DFT results

Task: estimate the DFT (r2SCAN) result for a neutral platinum monovacancy (V_Pt) (site 1 of 2) in MnRhPt6 in I4/mmm, tetragonal (32-atom simulation cell).
Answer: electronic DOS in a window of about ±0.4 eV centered on the Fermi energy 1.014 states/eV per atom, spin polarisation near the Fermi level -0.22 %, net magnetic moment of the simulation cell (spin only) 1.178 μB and largest local magnetic moment (spin contribution) 4.258 μB

Q: What does sX-LDA give for a sheet of MoSTe in Pmmn (2 layers)?
A: The theoretical lowest direct band-gap energy E_dir is 1.338 eV.

Task: estimate the hybrid DFT (HSE06) result for Zr2Co3Si5 in C2/c.
Answer: electronic DOS in a window of about ±0.4 eV centered on the Fermi energy 0.210 states/eV per atom, spin polarisation near the Fermi level 1.69 % and largest local magnetic moment (spin contribution) 0.713 μB

Task: estimate the r2SCAN+SOC result for the (110) facet of LaAgZn2 in Fm-3m, cubic (film 12.1 angstroms in thickness).
Answer: surface energy γ 0.92 J/m²

Task: estimate the DFT (PBEsol) result for HfInSe2 in R3m, rhombohedral.
Answer: electronic DOS in a window of about ±0.2 eV centered on the Fermi energy 0.419 states/eV per atom and average Fermi velocity 4.993 10⁵ m/s

Q: What does DFT (PBEsol) give for Zr4AlGe7 in C2, monoclinic (remark: doubtful: it relaxed to a cell whose proportions differ from the given one's by over 8%)?
A: The electronic DOS in a window of about ±0.4 eV centered on the Fermi energy is 0.227 states/eV per atom.

Task: estimate the DFT (PBEsol) result for NbPtGe in P2_1/m, monoclinic (remark: without LO-TO splitting).
Answer: highest-frequency Γ mode without LO–TO splitting 277 cm⁻¹

Q: What does DFT (r2SCAN) give for titanium at the vanadium position (Ti_V) (site 2 of 2) in Sc3VO6 in R-3, rhombohedral (1 of 4 replaced)?
A: The substitution energy is -1.41 eV.

Task: estimate the hybrid DFT (HSE06) result for silicon at the germanium position (Si_Ge) (5-fold site) in La3Pd4Ge4 in C2/m, monoclinic (1 of 12 replaced).
Answer: electronic DOS in a window of about ±0.4 eV centered on the Fermi energy 0.495 states/eV per atom

Q: What does TM give for the (110) surface of PdAuIn2 in Fm-3m (9.4 Å film) (remark: doubtful: it includes the strain energy of another functional's geometry)?
A: The surface energy γ is 0.93 J/m².

Task: estimate the HISS result for the (11-20) surface of Sr2AuN in R-3m (3.8 Å film).
Answer: conduction band minimum below the vacuum level 1.58 eV

Q: What does DFT (r2SCAN) give for the (110) surface of NbRh2Al3 in P4/mmm (8.3 Å film)?
A: The surface energy γ is 2.04 J/m².

Task: estimate the DFT (PBEsol) result for molybdenum at the hafnium position (Mo_Hf) (12-fold site) in Hf5Te4 in I4/m, tetragonal (1 of 15 replaced).
Answer: substitution energy 0.60 eV

Task: estimate the r2SCAN+rVV10+SOC result for the (11-20) facet of SrCuBi in P-6m2, hexagonal (film 9.1 angstroms in thickness).
Answer: conduction band minimum below the vacuum level 3.28 eV

Task: estimate the DFT (PBEsol) result for Cu3Ta2O8 in P-1, triclinic (remark: not the ground state).
Answer: cell volume per atom 11.5 Å³/atom

Task: estimate the HISS+SOC result for the (001) facet of Y2Nb2C3 in C2/m, monoclinic (film 10.9 angstroms in thickness).
Answer: electron work function 3.77 eV